Simulation summary

PBEsol predicts that LiScSTe (Pmm2) ((001)-plane biaxial strain: -1%) has a d_max from S to its first coordination shell of 2.466 Å and a strain perpendicular to the (001) plane of 0.908 %.
r²SCAN gives sinoite (disilicon dinitride oxide) a calculated energy gap of 5.61 eV.
PBE gives Sr2TiRuO6 (P4/mbm) (-1% biaxial strain in the (001) plane) a magnetization M of 0.13 μB per atom.
PBE predicts that ZnSnPAs (Pmm2) has a lattice parameter along the a axis of 4.124 Å, a lattice constant b of 4.131 Å, a c of 5.802 Å, a density of 4.872 g/cm^3, an average nearest-neighbor distance ⟨dNN⟩ of 2.468 Å and a distance from arsenic to the closest atom in its first coordination shell of 2.480 Å.
PBEsol predicts that SrBaPb₂S₆ (I4̄2m) has an atomic volume of 27.8 Å^3/atom.
PET-OMAD-S+D3(BJ) (machine-learned potential) predicts that BaSr2Sn3O9 (P4/mmm) has an atomic volume of 13.3 Å^3/atom.
PBEsol gives K2NaAlF6 (Fm-3m) (+3% biaxial strain in the (110) plane) an E_strain of 5.556 meV/atom and a ⟨σ∥⟩ (tension positive) of 2.494 GPa.
PBEsol predicts that Y₂SiGeO₇ (Cm) (-3% [010] uniaxial strain) has a conduction-band effective mass of 0.48 mₑ.
TPSS gives Rb₂PtC₂ (P3̄m1) (at the lattice parameters of K₂PtC₂) (remark: doubtful) a hole effective mass mh* harmonically averaged over directions of 0.365 mₑ.
PBE predicts that InAlSb₂ (R3m) has an atomic volume of 32.9 Å^3/atom.
GW (G₀W₀@PBE) predicts that antifluorite lithia ((111)-plane biaxial strain: -1.6%) has a calculated minimum direct band gap of 8.011 eV.
optB86b-vdW gives Ge₂SiN₄ (P2₁/m) a calculated energy gap of 2.80 eV.
GLLB-SC predicts that cubic gallium(III) phosphide has a calculated energy gap of 2.51 eV. In the lab, it shows a band gap of 2.25 eV (zincblende, indirect).
PBE gives ScGaO₃ (R3c) a density of 4.924 g/cm^3, an average nearest-neighbor distance ⟨dNN⟩ of 1.978 Å, a lattice parameter along the a axis of 5.221 Å, a c of 13.94 Å and an average nearest-neighbor distance at the 6-coordinate Sc site of 2.129 Å.
PET-OMat-S (machine-learned potential) gives B₂NP (P3m1) a Hill-averaged shear modulus GH of 166.0 GPa, an E_Hill of 395.9 GPa, an elastic constant C11 of 392.6 GPa, an elastic constant C12 of 109.1 GPa, an elastic constant C13 of 83.63 GPa and an elastic constant C33 of 621.5 GPa.
PET-MAD-S 1.6+D3(BJ) (machine-learned potential) gives TaP (I41md) a Hill-averaged shear modulus GH of 104.0 GPa, an E_Hill of 261.7 GPa, an elastic constant C11 of 315.0 GPa, an elastic constant C12 of 134.6 GPa, an elastic constant C13 of 120.0 GPa and an elastic constant C33 of 257.9 GPa.
Tersoff (force field) gives SiGe (Pmma) ((100)-plane biaxial strain: -3%) an E_strain of 23.65 meV/atom and a ⟨σ∥⟩ (tension positive) of -6.181 GPa.
GW (G₀W₀@PBE) gives MgHF (F4̄3m) a calculated minimum direct band gap of 7.073 eV.
PBEsol predicts that Y₂PdInSn₄ (P4/mmm) (+3% [110] uniaxial strain) has a strain averaged over the two transverse directions of -1.000 %.
PBEsol gives L12 LuAl₃ a density of states within about 0.2 eV of the Fermi energy of 0.337 states/eV per atom.
r²SCAN predicts that SrCaHfZrO₆ (F4̄3m) has an atomic volume of 13.9 Å^3/atom.
PBEsol gives CdZnV2S7 (C2) a heat of formation of -0.49 eV/atom.
PBEsol gives scandium tantalate (Cmmm) (at the lattice parameters of VTaO₄) an average nearest-neighbor distance ⟨dNN⟩ of 1.956 Å and an average nearest-neighbor distance at the 6-coordinate Sc site of 2.028 Å.
MACE-MPA-0 (machine-learned potential) gives CoPd₃Si₈ (Pmmm) a Hill-averaged shear modulus GH of 13.09 GPa, an E_Hill of 38.06 GPa, a νH of 0.454, an isotropic aggregate VP of 5.376 km s⁻¹, a transverse sound velocity vt of the polycrystalline aggregate of 1.556 km s⁻¹ and a Debye temperature (elastic) of 212.1 K.
PBE predicts that AuAg (Pm3̄m) has a density of 14.07 g/cm^3, an average nearest-neighbor distance ⟨dNN⟩ of 2.859 Å, a lattice parameter along the a axis of 3.301 Å and a minimum Au–neighbor distance d_min of 2.859 Å.
GFN1-xTB (tight binding) gives HfTi₃O₈ (P2/c) (P2/c ordering, 50% unlike pairs) an atomic volume of 10.7 Å^3/atom.
PBEsol gives MgCaO2 (P3m1) a conduction-band effective mass of 0.47 mₑ.
PBE predicts that PZT 50/50 (P4mm) has a calculated energy gap of 2.39 eV.
rVV10 gives SbTe (P3̄m1) a bulk elastic modulus of 37 GPa.
PBEsol gives Pt₂CuAl (P4/mmm) (+3.6% [001] uniaxial strain) a lattice parameter along the a axis of 3.895 Å, a c of 3.626 Å, a density of 14.51 g/cm^3, an average nearest-neighbor distance ⟨dNN⟩ of 2.661 Å, a distance from copper to the closest atom in its first coordination shell of 2.661 Å and a d_max from Cu to its first coordination shell of 2.754 Å.
PBE predicts that Ga₂S₂Se (Imm2) ((100)-plane biaxial strain: -1.2%) has a lattice parameter along the a axis of 3.761 Å, a lattice constant b of 11.49 Å, a c of 5.431 Å, a density of 3.998 g/cm^3, an average nearest-neighbor distance ⟨dNN⟩ of 2.357 Å and a distance from gallium to the closest atom in its first coordination shell of 2.357 Å.
rev-vdW-DF2 predicts that Sn₂Ge₃Te₅ (C2/m) has a heat of formation of -0.20 eV/atom.